Calculated properties

Formula, Space group, Case, Functional, Remark, Result
Y2Pd6P3, "P31m, No. 157", "point defect Ta_Y, 1 in 6", DFT-r2SCAN, -, unit-cell parameter a 7.190 Å; unit cell dimension c 4.170 Å; ⟨d⟩ from the doped site to its 15 NNs 3.148 Å; volume change per atom -0.437 %
Mg12PdIn3, "P4/mmm, No. 123", "neutral point defect V_Mg (site 2 of 5), 32-atom cell", DFT-r2SCAN, -, average outward displacement of the defect's nearest neighbors -0.039 Å; maximum displacement of a host atom from its unrelaxed position 0.063 Å
RhZn2Ga(010), "P21/m, No. 11", 4.1 Å film, DFT-PBEsol, -, "near-Fermi-level density of states (DOS, window half-width ≈ 0.2 eV) 0.690 states/eV per atom"
NaCl-type neptunium mononitride, -, "point defect Ti_Np, 1 in 16", DFT-PBEsol, -, unit-cell parameter a 4.758 Å; ⟨d⟩ from the doped site to its 6 NNs 2.245 Å; volume change per atom -2.243 %
TiMo2Se6, "P3m1, No. 156", -, DFT-HSE06, -, "near-Fermi-level density of states (DOS, window half-width ≈ 0.4 eV) 0.103 states/eV per atom"
NbMo2(001), "I4/mmm, No. 139", 14.3 Å film, DFT-PBEsol, -, vacuum work function 3.98 eV
Mn3CoSi(001), "P213, No. 198", 6.0 Å film, DFT-r2SCAN, -, "near-Fermi-level density of states (DOS, window half-width ≈ 0.2 eV) 0.585 states/eV per atom; spin polarization ratio near the Fermi energy -36.52 %; maximum local spin moment 4.177 μ_B"
CdZnS2, Pmc21, "(110) surface, 10.2 Å film", DFT-HSE06, -, computed band gap E_g 2.81 eV
MnRuCoSn(110), "F-43m, No. 216", 6.4 Å film, PBEsol+DMFT, -, largest screened d-shell local moment in the paramagnetic phase 3.748 μ_B; largest unscreened (instantaneous) d-shell local moment 3.870 μ_B
CaCrF6, "R-3, No. 148", "neutral point defect V_Ca, 32-atom cell, from the pure elements", DFT-HSE06, doubtful: it includes the strain energy of another functional's geometry, E_f 13.58 eV
In5Sn2Bi4, "P2/m, No. 10", "neutral point defect V_Sn, 33-atom cell", DFT-HSE06, doubtful, "near-Fermi-level density of states (DOS, window half-width ≈ 0.4 eV) 0.422 states/eV per atom"
SiGeC2, P-4m2, -, AFQMC, -, atomization energy per atom 5.958 eV/atom
WMo, Cmme, -, DFT-PBEsol, -, formation enthalpy 0.00 eV/atom
LaY2InO, "P4/mmm, No. 123", "neutral point defect O_i, 30-atom cell, from the pure elements", r2SCAN+rVV10, -, E_f -4.72 eV
MgPdGa(010), "Pnma, No. 62", 4.2 Å film, DFT-r2SCAN, -, specific surface energy 1.16 J m-2
AuNiSb, F-43m, "(110) surface, 8.5 Å film", r2SCAN+rVV10, -, specific surface energy 1.17 J m-2